tetragonal YZn$_4$ (space group I4/mmm, No. 139) was studied in r2SCAN meta-GGA, where its mean Bader atomic volume of yttrium equals 15.8 Å³ and its mean Bader atomic volume of zinc equals 17.5 Å³.

Within r2SCAN meta-GGA, tetragonal TiV$_2$Ru$_3$ (space group P4/mmm, No. 123) is found to have a mean Bader atomic volume of titanium of 8.9 Å³, a mean Bader atomic volume of vanadium of 9.4 Å³ and a mean Bader atomic volume of ruthenium of 18.2 Å³.